rutile TiO2, (110) film strained 25% of the way to the lattice of MoO2, space group Imma, the ideal rutile cell's axes a ≤ b; DFT-LDA (remark: not checked against measurements); lattice constant a: 4.593 Å; lattice constant b: 4.593 Å; lattice constant c: 2.879 Å; volume per formula unit: 30.37 Å³; largest deviation of a cell angle from 90°: 0.6 degrees
SiCl3 adsorbate on the Si termination of HfSi(210) (axis convention b < c < a); rev-vdW-DF2; shortest bond from adsorbate Si to surface Hf: 2.62 Å; shortest bond from adsorbate Cl to surface Hf: 2.63 Å; longest Cl-Si bond length within the adsorbate: 2.31 Å
5-fold site on the GaF3(01-12) surface, ligand transfer F* + TiCl4 → Cl* + TiFCl3, which hands Cl to a top Ga atom (originally bonded to 5 F), surface unit cell of 2.01 nm²; HSE06-D3(BJ)//r2SCAN+rVV10 (remark: not checked against measurements); adsorption energy before reaction (negative if bound): -1.44 eV; reaction energy (from the separated reactants to the adsorbed products, before desorption): -0.90 eV
the Σ41 (338)[1-10] symmetric tilt grain boundary in bcc Ta; DFT (PBEsol) (remark: not checked against measurements; may depend on the cell's size); work of separation: 4.80 J/m²
2H-AlN, Tc-on-Al substitution, most stable geometry for each charge state; DFT (r2SCAN) (remark: not checked against measurements); lowest principal value of the elastic dipole (positive if it expands the crystal) (charge +1, Fermi level at the valence band top): 3.7 eV; middle principal value of the elastic dipole (positive if it expands the crystal) (charge +1, Fermi level at the valence band top): 5.3 eV; highest principal value of the elastic dipole (positive if it expands the crystal) (charge +1, Fermi level at the valence band top): 7.1 eV
monoclinic HfO2, Ni-on-Hf substitution, most stable geometry for each charge state; hybrid DFT (HSE06) (remark: not checked against measurements); relaxation volume (charge -2, Fermi level at the valence band top): 1.7 Å³; relaxation volume (charge -2, Fermi level at the conduction band bottom): 1.6 Å³
Si0.5Ge0.5(100)-(2×1) slab with every dimer atom bonded to a single H, etch step (*Ge)(*Si)SiF2 + HF(g) → (*Si)SiF3 + *GeH (HF breaking the Si-Ge back bond; once the site has reacted with 1 HF), initial bonded neighbors of one Si at the site: F 1.60 Å, F 1.60 Å, Si 2.35 Å, Ge 2.38 Å, 1.22 nm² slab cell; rev-vdW-DF2//r2SCAN+rVV10 (remark: not checked against measurements; one random arrangement of the alloy); adsorption energy before reaction (negative if bound): -0.15 eV; reaction energy (from the separated reactants to the product): -0.90 eV
amorphous Ga2O3, Ga atom (bonded to 5 O at 1.86 to 1.98 Å), defect-free, quenched sample 3; r2SCAN with semicore states (remark: such values missed their lab check; a learned potential made the glass); quadrupole coupling C_Q of ⁷¹Ga: 11.1 MHz